Simulation summary

ordered Sn0.5Si0.5S2 (I-4) was studied in PBEsol, where its θ_D from the mean sound velocity equals 223.5 K.
Cs2CrF5 (P4/mmm) was studied in MACE-MPA-0+D3(BJ) (machine-learned potential), where its θ_D from the mean sound velocity equals 196.4 K.
Within PBEsol, ordered Mg0.25Cd0.25Hg0.5Te (Pm) is found to have a θ_D from the mean sound velocity of 146.2 K.
Within PBEsol, ordered Li3Sb0.5As0.5 (P4/nmm) (m/n superlattice, m = 2, n = 2) is found to have a θ_D from the mean sound velocity of 403.1 K.
Within MACE-MPA-0 (machine-learned potential), NaSr2AcSe4 (P2/m) is found to have a θ_D from the mean sound velocity of 235.7 K.
Bi8PdRh3 (C2/m) was studied in PBEsol, where its θ_D from the mean sound velocity equals 168.7 K.
CdAlPSe (R3m) was studied in PBEsol, where its θ_D from the mean sound velocity equals 296.0 K.
Ta3W5N8 (C2/m) was studied in MACE-MPA-0 (machine-learned potential), where its θ_D from the mean sound velocity equals 520.1 K.
Within PBEsol, TaVMoIr (F-43m) is found to have a θ_D from the mean sound velocity of 377.1 K.
Ni2AgSn (Cmcm) was studied in PBEsol, where its θ_D from the mean sound velocity equals 269.7 K.
Within HSE06, VRuNi (P-6m2) is found to have a θ_D from the mean sound velocity of 446.3 K.
Within PBEsol, ordered Ba0.5Sr0.5Te (R3m) is found to have a θ_D from the mean sound velocity of 180.9 K.